BaPbSSe [R3m], neutral V_Se defect, 28-site supercell, all Δμ = 0 relative to the elemental phases by DFT-PBE => formation energy 2.93 eV
2H-MoTe2 [P63/mmc], neutral V_Mo defect, +1% biaxial (0001) strain, 24-atom supercell, Mo-rich conditions by DFT (LDA) (remark: doubtful: it includes the strain energy of another functional's geometry) => formation energy 2.97 eV
PtCuAl4 [R-3m], neutral V_Al defect (4-fold site), 24-site supercell, all Δμ = 0 relative to the elemental phases by SevenNet-l3i5 (machine-learned potential) (remark: doubtful: a label or description may not fit the structure that was computed) => formation energy 2.06 eV
CdZn5S5Se [P3m1], neutral V_S defect (site 5 of 5), 36-site supercell, all Δμ = 0 relative to the elemental phases by PET-OMat-S (machine-learned potential) => formation energy 1.93 eV
ordered Sn0.25Si0.75O2 [Immm], neutral V_O defect (site 2 of 3), 36-site supercell, all Δμ = 0 relative to the elemental phases by DFT-PBEsol => formation energy 3.86 eV
Hg3Zn2CdS3Se3 [P31m], neutral Hg_Se defect, 36-site supercell, all Δμ = 0 relative to the elemental phases by MACE-MPA-0+D3(BJ) (machine-learned potential) => formation energy 2.44 eV
TiGeO4 [P-421m], neutral O vacancy (next to 2 Ge and 1 Ti), 24-atom cell, from the pure elements by DFT-PBEsol (remark: doubtful: it includes the strain energy of another functional's geometry) => formation energy 4.00 eV
MoTi [Pm-3m], neutral V_Mo defect, 32-atom cell, Mo-rich growth conditions by PET-OMat-S (machine-learned potential) => formation energy 1.70 eV
trigonal Te [P3221], neutral V_Te defect, 27-site supercell, all Δμ = 0 relative to the elemental phases by DFT (LDA) (remark: doubtful) => formation energy 0.73 eV [expt.: Te (P3121): vacancy formation energy = 0.8 eV (single crystal, approximate, from quenched-in acceptor concentration attributed to vacancies, quenching)]
In3Ga2Sb2As3 [Cm], neutral H interstitial, 30-atom cell, from the pure elements by RPBE (remark: doubtful: it includes the strain energy of another functional's geometry) => formation energy 1.01 eV
Sc4GaAl3N8 [Pm], neutral Al vacancy (site 1 of 3), 32-atom cell, from the pure elements by RPBE (remark: doubtful: it includes the strain energy of another functional's geometry) => formation energy 6.69 eV
Cd2Be2S3Te [P3m1], neutral V_S defect (next to 1 Be), 32-site supercell, all Δμ = 0 relative to the elemental phases by DFT-PBE => formation energy 1.85 eV
cubic Si3N4, neutral V_Si defect (6-fold site), 28-atom cell, N-rich growth conditions by LAK (remark: doubtful: it includes the strain energy of another functional's geometry) => formation energy 7.11 eV
zinc-blende GaSb [F-43m], neutral Ga vacancy, 32-atom cell, Sb-rich by PBE+D3(BJ) (remark: doubtful: it includes the strain energy of another functional's geometry) => formation energy 1.47 eV
BiSb3S2Te4 [Cm], neutral Sb vacancy (site 2 of 3), 30-atom cell, from the pure elements by RPBE+D3 (remark: doubtful: it includes the strain energy of another functional's geometry) => formation energy 1.62 eV
wurtzite ZnTe, neutral H_i defect, 36-atom cell, Te-rich growth conditions by PBE+D3 (remark: doubtful: it includes the strain energy of another functional's geometry) => formation energy 1.97 eV
YSi2TaO8 [I-4], neutral V_O defect (site 2 of 2), 24-site supercell, all Δμ = 0 relative to the elemental phases by SevenNet-l3i5 (machine-learned potential) => formation energy 5.45 eV
ScV4N5 [P4/mmm], neutral Vac_N defect (4-fold site), 30-site supercell, all Δμ = 0 relative to the elemental phases by DFT-PBE (remark: doubtful: it includes the strain energy of another functional's geometry) => formation energy 2.75 eV
bcc Li, neutral V_Li defect, 54-site supercell, all Δμ = 0 relative to the elemental phases by DFT-PBE => formation energy 0.56 eV [expt.: Li (Im-3m): vacancy formation energy = 0.48 eV (high end of differing experimental values)]
ordered Ga0.5Al0.5N [P3m1], neutral V_Al defect, 36-site supercell, all Δμ = 0 relative to the elemental phases by PET-OMat-S (machine-learned potential) => formation energy 9.24 eV
ordered Ge1.5Si1.5N4 [P-6], neutral V_N defect (next to 1 Ge and 2 Si), 28-site supercell, all Δμ = 0 relative to the elemental phases by PET-OMat-S (machine-learned potential) => formation energy 3.94 eV
TaNbAsP [Imm2], neutral Ta_Nb defect, 36-site supercell, all Δμ = 0 relative to the elemental phases by rev-vdW-DF2 (remark: doubtful: it includes the strain energy of another functional's geometry) => formation energy 0.20 eV
Sc6GaTe2 [P-62m], neutral Te vacancy, 27-atom cell, from the pure elements by DFT (r2SCAN) (remark: doubtful: it includes the strain energy of another functional's geometry) => formation energy 4.33 eV
ordered W0.8Mo0.2C [Cm], neutral V_C defect (site 5 of 5), 30-site supercell, all Δμ = 0 relative to the elemental phases by PET-MAD-S 1.6 (machine-learned potential) => formation energy 2.14 eV
In4Se3S [P3m1], neutral Li interstitial, 32-atom cell, from the pure elements by PET-OMat-S+D3(BJ) (machine-learned potential) => formation energy -1.22 eV
Hf2TiCN2 [P3m1], neutral V_C defect, 24-site supercell, all Δμ = 0 relative to the elemental phases by DFT-PBE => formation energy 1.59 eV
In5AlAs6 [Cm], neutral Al_i defect, 36-site supercell, all Δμ = 0 relative to the elemental phases by optB88-vdW (remark: doubtful: it includes the strain energy of another functional's geometry) => formation energy 2.77 eV
FeCo2NiB2 [Cm], neutral Co-on-Ni antisite, 36-atom cell, from the pure elements by PET-OMat-S (machine-learned potential) => formation energy -0.11 eV
InGaAl2N4 [Pm], neutral Al_In defect, 32-site supercell, all Δμ = 0 relative to the elemental phases by DFT (r2SCAN) (remark: doubtful: it includes the strain energy of another functional's geometry) => formation energy -3.40 eV
Mg2SnSiN4 [I-4], neutral Mg-on-Sn antisite, 32-atom cell, from the pure elements by DFT-PBEsol => formation energy 2.07 eV
ordered Sc0.8In0.2N [C2/m], neutral O_i defect, 30-site supercell, all Δμ = 0 relative to the elemental phases by DFT-PBEsol => formation energy 0.82 eV
fluorite-type CoSi2 [Fm-3m], neutral Si vacancy, 24-atom cell, Si-rich by DFT-PBE => formation energy 2.41 eV